Calculated properties

crystal, space group, system, theory, electron affinity (EA) [eV]
wurtzite BP(101̄0), -, 5.5 Å slab, PBEsol, 4.58
Ga₂AlAs₃(010), "Imm2, no. 44", 18.1 Å slab, r2SCAN+D4, 4.16
CdHgSTe, R3m, "(11-20) surface, 8.7 Å film", LDA, 4.48
RbLiS(100), "P4/nmm, no. 129", 10.9 Å slab, HSE06@PBE, 1.43